HSEsol+SOC gives In2Se (P-3m1) (on the lattice of In2Te) a lowest optical phonon frequency at Γ (imaginary shown as negative) of 61.46 cm^-1.
PET-OMAD-S (machine-learned potential) predicts that Hf2Ti2O (P4/mmm) (+1% uniaxial strain along [110]) has a lowest optical phonon frequency at Γ (imaginary shown as negative) of 124.1 cm^-1.
PBEsol gives tetragonal EuY2O4I (P4/mmm, no. 123) (on the lattice of EuSb2O4I) a lowest optical phonon frequency at Γ (imaginary shown as negative) of 29.87 cm^-1.
PBEsol predicts that orthorhombic BeZnTe2 (Pmc21, no. 26) has a lowest optical phonon frequency at Γ (imaginary shown as negative) of 46.74 cm^-1, an average high-frequency dielectric constant of 8.147, an average κL at 300 K of 17.91 W/m·K, a Tr(κL)/3 at 300 K with zero isotopic mass variance of 19.07 W/m·K and a long-wavelength refractive index n∞ averaged over polarisation directions of 2.854.
HSE06 gives cubic ScCu4Ga (F-43m, no. 216) a lowest optical phonon frequency at Γ (imaginary shown as negative) of 82.87 cm^-1.
r2SCAN+D3(BJ) gives tetragonal H (I4/mmm, no. 139) a lowest optical phonon frequency at Γ (imaginary shown as negative) of 189.7 cm^-1.
HSE06+D3(BJ) predicts that monoclinic ZrSe3 (P21/m, no. 11) (-1% uniaxial strain along [010]) has a lowest optical phonon frequency at Γ (imaginary shown as negative) of 51.00 cm^-1.
SevenNet-0 (machine-learned potential) gives tetragonal LuZnGa2 (P4/mmm, no. 123) a lowest optical phonon frequency at Γ (imaginary shown as negative) of 45.31 cm^-1.